Calculated properties

DFT-LDA predicts that hexagonal V₂CPb (P6₃/mmc) (remark: doubtful: it includes the strain energy of another functional's geometry) has a formation enthalpy of -0.26 eV/atom.
GGA-PBEsol gives orthorhombic SrSn₄Se₅ (Immm) a formation enthalpy of -0.76 eV/atom.